Calculated properties

| formula | space group | system | functional | remark | result |
|---|---|---|---|---|---|
| NbCoSn half-Heusler | - | interstitial H atom | r2SCAN | in a cell of 12 atoms | relaxation volume of one H interstitial 3.1 Å3 |
| rhombohedral Sr3Mg4ON4 | R-3m | - | r2SCAN | - | calculated density 4.04 g/cm3; E_compound − E_competing phases 0 meV per atom; E_coh 4.07 eV atom⁻¹ |